Computed values

formula & space group & case & functional & remark & result \\
\hline
orthorhombic lanthanum cobaltate (100) & Pnma & 10.6 Å film & DFT (PBEsol) & doubtful & γ_surf 1.2 J m⁻² \\
Co3Pt & I4/mmm & (100) surface, 3.6 Å film & PBEsol+DMFT & - & maximum long-time d-shell magnetic moment in the paramagnetic phase 1.706 μB; maximum instantaneous local moment of a d shell 1.912 μB \\
Lu4Sc2IrO12 & P1 & - & HSE06 hybrid DFT & - & vt (polycrystal) 2.963 km s⁻¹; Debye temperature from elastic constants 426.6 K \\
trigonal Sn2Ti6O (0001) & P-3m1 & 4.7 Å film & PBEsol+DMFT & - & maximum long-time d-shell magnetic moment in the paramagnetic phase 0.365 μB; maximum instantaneous local moment of a d shell 1.696 μB; m*/m_band 1.365 \\
BaSrTiS4 & P21/m & Bi substituting for Sr, 1 in 4 & DFT (PBEsol) & - & calculated largest energy gap near the Fermi level 1.720 eV; calculated gap between the highest occupied and lowest unoccupied levels 0.206 eV \\
rhombohedral ScKS2 & R-3m & P-on-S substitution (P_S), 1 in 14 & r2SCAN meta-GGA & - & total spin magnetic moment of the cell 1 μB; largest local magnetic moment (spin contribution) 0.492 μB \\
tetragonal RuCaBa2O6 & I4/m & neutral O vacancy defect (v_O) (site 1 of 2), 30-atom cell, from the pure elements & r2SCAN meta-GGA & not the ground state; doubtful: it includes the strain energy of another functional's geometry & defect formation energy 2.8 eV \\
Au3BaGe & - & (100)-cut slab, about 12 Å thick (on the ordered crystal's own axes), with Zn for the outermost Au & r2SCAN meta-GGA & - & calculated band gap 0.0 eV \\
tetragonal GaPdRuHf & I-4m2 & - & r2SCAN meta-GGA & - & cell length a 4.227 angstrom; cell parameter along the c axis 6.977 angstrom; ρ 12.14 g/cc; average nearest-neighbor distance 2.740 angstrom; minimum distance between any two atoms 2.740 angstrom \\
tetragonal SnNiRhLaAs & P4/nmm & neutral B interstitial defect (B_i), 30-atom cell & r2SCAN meta-GGA & - & near-Fermi-level density of states (DOS, window half-width ≈ 0.4 eV) 0.555 states/eV per atom \\
rhombohedral Nb5TaC3 & R3 & neutral Nb-on-Ta antisite (Nb_Ta), 36-atom cell & HSEsol & doubtful: the average over energy may be far from the value at the Fermi level itself, and can even change the other way & near-Fermi-level density of states (DOS, window half-width ≈ 0.4 eV) 0.267 states/eV per atom \\
SnTiZrS6 & - & 2D sheet & DFT-LDA & - & valence band maximum below the vacuum level 6.7 eV \\